formula, space group, system, theory, remark, result
RbFeCO6Se, No. 146, (10-17) face, r2SCAN+U+rVV10, may be polar, surface energy σ 0.44 J m⁻²
Mo2W8V2O35, No. 2, -, r2SCAN+rVV10, -, modulus of rigidity 60 GPa; elastic modulus 153 GPa
Al2ScSe4, No. 166, -, vdW-DF-cx, -, mean atomic volume 23.8 Å³ per atom
Cd2BeTe3, Cmc21, -, r2SCAN+rVV10, -, density 5.71 g/cm3; energy of cohesion 2.83 eV atom⁻¹
SnAu2BaS4, No. 23, -, r²SCAN, -, K_0 31 GPa
Ni3Hf, No. 221, -, r²SCAN, -, K_0 198 GPa
C12As4N12IF31, No. 1, -, HSE06+D3, -, computed smallest direct gap 3.85 eV; density 2.58 g/cm3
Fe2Ca2N3, No. 12, -, r²SCAN, -, modulus of rigidity 56 GPa; elastic modulus 144 GPa
Cd2NiTi5, No. 99, (001) face, r²SCAN, -, surface energy σ 0.93 J m⁻²
ScPd2LiTe2, No. 122, (001) face, r2SCAN+rVV10, -, surface energy σ 0.94 J m⁻²
CuPd2Mg, No. 123, -, r²SCAN, -, computed band gap E_g 0.00 eV
ScHf2Nb2Hg2B8, P-3m1, no spin, r²SCAN, -, density 10.02 g/cm3; energy of cohesion 6.11 eV atom⁻¹; N(E_F) 0.321 per eV per atom
Pt2Ni2H, No. 166, -, r²SCAN, -, E_form -0.03 eV atom⁻¹
CdSb2O6, No. 136, -, r²SCAN, -, modulus of rigidity 78 GPa; elastic modulus 206 GPa
In6PtPd4Ni13N4, No. 25, -, r²SCAN, the magnetic order is undecided, net magnetization 0.03 μB per atom
NbDyCa2O6, No. 7, -, r²SCAN, -, mean atomic volume 13.0 Å³ per atom